Simulation summary

- GaIn<sub>3</sub>Mg<sub>2</sub>O<sub>8</sub> (#166): SevenNet-l3i5 (machine-learned potential) atomic volume 12.7 Å³/atom
- Ni<sub>3</sub>Sn<sub>4</sub> (#12), (110) facet, thickness t = 11.6 Å: r2SCAN near-Fermi-level density of states (DOS, window half-width ≈ 0.2 eV) 0.599 states/eV per atom
- O<sub>4</sub>TiZr (#119), (100) facet, thickness t = 3.9 Å: PBEsol E<sub>vac</sub> − E<sub>VBM</sub> 7.19 eV
- AlC<sub>4</sub>SiTa<sub>6</sub> (#187), O<sub>C</sub> (site 1 of 2), 1 of 16 replaced: r2SCAN near-Fermi-level density of states (DOS, window half-width ≈ 0.4 eV) 0.331 states/eV per atom
- InAl2N3 (Cm): PBE (remark: doubtful: it includes the strain energy of another functional's geometry) E<sub>form</sub> -0.85 eV/atom
- AlAsIn<sub>2</sub>P<sub>2</sub> (#8): PBEsol atomic volume 24.9 Å³/atom
- AgF<sub>2</sub>Li (#31), (100) facet, thickness t = 7.8 Å: PBE mean nearest-neighbour (NN) spacing 1.957 Å, extent of the slab's atomic coordinates along the surface normal 6.394 Å, minimum nearest-neighbour distance 1.812 Å
- CSi<sub>11</sub> (#5): r2SCAN length of lattice vector a 11.71 Å, b lattice parameter 5.252 Å, cell length c 7.436 Å, density 2.455 g/cm3, mean nearest-neighbour (NN) spacing 2.168 Å, average nearest-neighbor distance around C (CN = 4) 1.971 Å
- zinc-blende SeZn: PBE length of lattice vector a 5.727 Å, density 5.105 g/cm3, mean nearest-neighbour (NN) spacing 2.480 Å, minimum nearest-neighbour distance 2.480 Å [experiment: a = 5.671 Å (cubic), density 5.27 g/cm³ (zincblende)]
- BrY (#164), ultrathin sheet, 2L: rVV10 cleavage energy 0.30 J/m^2
- GaAlNP (Cm): PET-OMAD-S (machine-learned potential) Hill-averaged shear modulus G<sub>H</sub> 59.11 GPa, VRH Young's modulus 151.3 GPa
- La<sub>3</sub>Pt<sub>2</sub> (#148): r2SCAN E<sub>form</sub> -1.08 eV/atom
- IrCo3 (Cmc21), (110) surface, 4.4 Å film: PW91 magnetization M 1.69 μB/atom
- TaNb3O10 (Pm): MACE-MPA-0 (machine-learned potential) atomic volume 17.7 Å³/atom
- La, (0001) film, about 9 Å thick: rSCAN calculated energy band gap 0.00 eV
- tetragonal Al<sub>3</sub>Zr, (100) facet, thickness t = 6.0 Å: EAM (force field) surface formation energy 1.03 J/m^2
- AlGaInSb<sub>3</sub> (#1): PBEsol calculated ε(lowest unoccupied) − ε(highest occupied) 0.190 eV
- BNi<sub>2</sub> (#140), Ga<sub>B</sub>, dopant: Ga, 25%: rSCAN near-Fermi-level density of states (DOS, window half-width ≈ 0.4 eV) 0.670 states/eV per atom
- LaNbO<sub>4</sub> (#88), neutral Nb<sub>i</sub>, 24 atoms per supercell, pure elements as reference: MS2 (remark: doubtful: it includes the strain energy of another functional's geometry) E<sub>f</sub> 2.88 eV
- CNb<sub>2</sub>O (#44), neutral Va<sub>O</sub>, 36-atom supercell: HSE06 calculated ε(lowest unoccupied) − ε(highest occupied) 0.000 eV
- As<sub>2</sub>CaCo<sub>2</sub> (#139): PBE (remark: doubtful: the average over energy may be far from the value at the Fermi level itself, and can even change the other way) electron spin polarization in an energy window around E<sub>F</sub> 6.66 %
- Al<sub>12</sub>Mo<sub>2</sub>NbTa (#47): PBEsol near-Fermi-level density of states (DOS, window half-width ≈ 0.4 eV) 0.405 states/eV per atom
- Cd<sub>3</sub>MgO<sub>6</sub>Zn<sub>2</sub> (#157): r2SCAN length of lattice vector a 5.859 Å, cell length c 5.626 Å, density 5.841 g/cm3, mean nearest-neighbour (NN) spacing 2.018 Å, minimum nearest-neighbour distance 1.939 Å
- Al4AsSb3 (Cm), (010) surface, 8.6 Å film: PBEsol E<sub>vac</sub> − E<sub>VBM</sub> 5.00 eV
- TaNbCoAl (F-43m), W substituting for Nb, 1 in 8: LAK near-Fermi-level density of states (DOS, window half-width ≈ 0.4 eV) 0.633 states/eV per atom, electron spin polarization in an energy window around E<sub>F</sub> -25.32 %, total magnetic moment per cell 23.32 μ_B, largest single-site spin moment (m<sub>max</sub>) 1.581 μ_B
- Hf<sub>2</sub>SSe<sub>2</sub>Te (#8), ultrathin sheet, 1-layer slab: PBE+D3(BJ) WF 4.82 eV
- HfZr3S8 (P1): PBEsol m<sub>h</sub>* (harmonic average over directions) 0.358 m_e, highest Γ-point phonon frequency of the simulation cell 377.7 cm⁻¹, alloy formation enthalpy from the Pca21 parent compounds ZrS<sub>2</sub> and HfS<sub>2</sub> -0.030 meV/atom
- CdNaSb (#62), neutral Va<sub>Na</sub>, 24 atoms per supercell, pure elements as reference: vdW-DF-C09 (remark: doubtful: it includes the strain energy of another functional's geometry) E<sub>f</sub> 1.63 eV
- Se<sub>2</sub>SnZn (#160): LDA (remark: doubtful: it includes the strain energy of another functional's geometry) E<sub>form</sub> -0.37 eV/atom
- CN<sub>2</sub>Nb<sub>2</sub>Zr (#12), Sc<sub>Zr</sub>, 1 of 5 replaced: PBEsol substitution energy E<sub>sub</sub> -0.47 eV
- AlN<sub>3</sub>Sc<sub>2</sub> (#139): PBEsol length of lattice vector a 3.099 Å, cell length c 12.97 Å, density 4.237 g/cm3, mean nearest-neighbour (NN) spacing 2.092 Å, minimum nearest-neighbour distance 2.071 Å
- N<sub>2</sub>TiZr (#166), neutral Va<sub>Ti</sub>, 32-atom supercell: LDA near-Fermi-level density of states (DOS, window half-width ≈ 0.4 eV) 0.299 states/eV per atom